First-principles data

Compound; System; Theory; Remark; Barrier for reaching the tetragonal structure [meV per formula unit]
polar orthorhombic (Pca21) ZrO₂ with Ga on 12.5% of the cation sites and compensating vacancies on 3.12% of the O sites; Zr₂₈Ga₄O₆₂ SQS (one configuration), (111) film strained biaxially by 0%, collective polarization reversal, o-t-o path; HSE06 on r²SCAN+rVV10 geometries; "not checked against measurements; the polar phase is strongly distorted; the reversed state isn't stable"; 4.5